With r2SCAN, with independent particles, we obtain for Sr$_2$Ga$_7$Ge (P$\bar{4}$m2) an imaginary part of the film's refractive index at 193 nm of 2.13 and a thin-film refractive index (n) at λ = 193 nm of 0.65. With r2SCAN, with independent particles, we obtain for AgAu7 (Fm-3m) an imaginary part of the film's refractive index at 193 nm of 1.22, a thin-film refractive index (n) at λ = 193 nm of 1.63 and a thickness needed to block 193 nm light to OD 3 of 88 nm. Calculations on Cu3Au-type MnPd$_3$ with r2SCAN, with independent particles yield an imaginary part of the film's refractive index at 193 nm of 1.60 and a thin-film refractive index (n) at λ = 193 nm of 1.00. Calculations on Au4Tl2Sb (P-1) with r2SCAN, with independent particles yield an imaginary part of the film's refractive index at 193 nm of 1.62 and a thin-film refractive index (n) at λ = 193 nm of 1.13. Calculations on K$_3$Ca(BO$_3$)$_2$ (P$\bar{3}$m1) with r2SCAN, with independent particles yield an imaginary part of the film's refractive index at 193 nm of 0.07 and a thin-film refractive index (n) at λ = 193 nm of 1.76. Calculations on alpha-copper gallium oxide with r2SCAN+U with the gap of HSE06, with independent particles yield an imaginary part of the film's refractive index at 193 nm of 1.60 and a thin-film refractive index (n) at λ = 193 nm of 1.85. Calculations on Li$_3$VCl$_6$ (C2) with r2SCAN with the gap of HSE06, with independent particles yield an imaginary part of the film's refractive index at 193 nm of 0.28 and a thin-film refractive index (n) at λ = 193 nm of 2.17. Calculations on YHf5N6 (C2/m) with r2SCAN, with independent particles yield an imaginary part of the film's refractive index at 193 nm of 1.30, a thin-film refractive index (n) at λ = 193 nm of 2.47 and a thickness needed to block 193 nm light to OD 3 of 80 nm. With r2SCAN with the gap of HSE06, with independent particles, we obtain for PrCO (C2/m) an imaginary part of the film's refractive index at 193 nm of 0.99 and a thin-film refractive index (n) at λ = 193 nm of 2.96. Calculations on La$_2$PtCu$_3$ (Fmmm) with r2SCAN, with independent particles yield an imaginary part of the film's refractive index at 193 nm of 1.86 and a thin-film refractive index (n) at λ = 193 nm of 1.15. With r2SCAN+rVV10, with independent particles, we obtain for BiNiTe (Pmn21) an imaginary part of the film's refractive index at 193 nm of 1.97 and a thin-film refractive index (n) at λ = 193 nm of 1.21. With r2SCAN, with independent particles, we obtain for CaPd$_2$Au$_3$ (P6/mmm) an imaginary part of the film's refractive index at 193 nm of 1.08 and a thin-film refractive index (n) at λ = 193 nm of 1.19. With r2SCAN, with independent particles, we obtain for YCu$_6$O$_8$I (Fm$\bar{3}$m) an imaginary part of the film's refractive index at 193 nm of 1.15 and a thin-film refractive index (n) at λ = 193 nm of 2.23. With r2SCAN with the gap of HSE06, with independent particles, we obtain for La$_6$Al$_{11}$TaO$_{28}$ (C2) an imaginary part of the film's refractive index at 193 nm of 0.11 and a thin-film refractive index (n) at λ = 193 nm of 2.28. Calculations on ErMgPd (P-62m) with r2SCAN, with independent particles yield an imaginary part of the film's refractive index at 193 nm of 1.64 and a thin-film refractive index (n) at λ = 193 nm of 1.13. Calculations on La$_7$Sn$_3$N$_2$ (Cmmm) with r2SCAN, with independent particles yield an imaginary part of the film's refractive index at 193 nm of 1.90, a thin-film refractive index (n) at λ = 193 nm of 1.02 and a thickness needed to block 193 nm light to OD 3 of 59 nm. Calculations on lithium indium oxide (I4$_1$/amd) with r2SCAN with the gap of HSE06, with independent particles yield an imaginary part of the film's refractive index at 193 nm of 0.44 and a thin-film refractive index (n) at λ = 193 nm of 2.19. With r2SCAN, with independent particles, we obtain for RbAu$_3$Cd$_5$ (Cmcm) an imaginary part of the film's refractive index at 193 nm of 1.12 and a thin-film refractive index (n) at λ = 193 nm of 0.75. Calculations on PaV$_3$O$_6$ (R3) with r2SCAN+U with the gap of HSE06, with independent particles yield an imaginary part of the film's refractive index at 193 nm of 0.71 and a thin-film refractive index (n) at λ = 193 nm of 2.54. Calculations on G-lanthanum disilicate with r2SCAN with the gap of HSE06, with independent particles yield an imaginary part of the film's refractive index at 193 nm of 0.00 and a thin-film refractive index (n) at λ = 193 nm of 2.04. With r2SCAN, with independent particles, we obtain for B2 ScAl an imaginary part of the film's refractive index at 193 nm of 2.79 and a thin-film refractive index (n) at λ = 193 nm of 1.81.